formula	system	theory	remark	result
low-cristobalite SiO2(101) carrying 4.9 single (Q³) SiOH groups per 100 Å²	reaction Zr-O-H* + InMe3 → Zr-O-InMe2* + CH4 (next cycle's ligand exchange; following O-H* + ZrCl4 → O-ZrCl3* + HCl and then O-ZrCl3* + H2O → O-ZrCl2(OH)* + HCl and then O-ZrCl2(OH)* + H2O → O-ZrCl(OH)2* + HCl and then O-ZrCl(OH)2* + H2O → O-Zr(OH)3* + HCl; the grafted Zr is bonded to one O and one OH of the surface), calculated in a cell of 1.63 square nanometers	HSE06-D3(BJ)//r2SCAN+rVV10	r2SCAN+rVV10 missed its lab check on barriers; other bonds change too	reverse barrier (from the adsorbed products) 1.49 eV
AlN	Be dopant on an Al site adjacent to a Mg dopant on an Al site (Be_Al–Mg_Al), charge 0, spin 1, about C1 symmetry, nucleus: Al with 4 N at 1.87 to 1.92 Å, 3.79 Å from the atom with the most spin	PBEsol on HSE06 geometries	-	quadrupole coupling eQVzz/h of ²⁷Al 4.32 MHz; net spin on the atom (in its Voronoi cell) 0.003 electrons